compound  theory  remark  result
Σ15 (5-12)[11-2] symmetric tilt grain boundary in fcc Ag  r2SCAN  this method missed its lab check  grain boundary energy 0.542 J/m²; excess volume per area 0.35 Å
Σ67(972)[-111] symmetric tilt grain boundary of fcc Cu  PBEsol  the same calculation in r2SCAN missed its lab check  grain boundary energy 0.940 J/m²
Σ33 [1-10](554) symmetrical tilt grain boundary in face-centered cubic aluminum  RPBE  the same calculation in r2SCAN missed its lab check  grain boundary energy 0.341 J/m²
rutile SnO2 (331)[1-10] symmetric tilt grain boundary  HSE06  not checked against measurements; a lower structure may exist  grain boundary energy 1.804 J/m²
(22-47)-twin boundary in WC-prototype TaN  r2SCAN  not checked against measurements; a lower structure may exist  grain boundary energy 3.048 J/m²; excess volume per area 0.73 Å
the asymmetric 90° grain boundary (1 0 0)/(0 1 0) in MnP-type NiSi  PBEsol  not checked against measurements  grain boundary energy 1.05 J/m²
the Σ13 (510)[001] symmetric tilt grain boundary in fluorite NiSi2  r2SCAN  not checked against measurements; a lower structure may exist  grain boundary energy 1.036 J/m²; excess volume per area 0.30 Å
asymmetric 35.4° grain boundary (1 -4 1)/(-11 -4 5) (Σ27) in fcc Ir  PBEsol  not checked against measurements  grain boundary energy 2.14 J/m²
bcc Mo Σ13(510)[001] symmetric tilt GB  PBEsol  the same calculation in r2SCAN missed its lab check  grain boundary energy 1.903 J/m²
the asymmetric 45° grain boundary (11 -2 -9 -8)/(-3 10 -7 -12) in hcp Ru  r2SCAN  not checked against measurements  grain boundary energy 2.2 J/m²
Σ3 (112)[1-10] symmetric tilt grain boundary in bcc Fe  r2SCAN  this method missed its lab check; r2SCAN probably overstates its magnetism; sensitive to the k-points  grain boundary energy 0.229 J/m²; excess volume per area 0.10 Å
the (111) twin boundary in monoclinic ZrO2  PBEsol  not checked against measurements  grain boundary energy 0.941 J/m²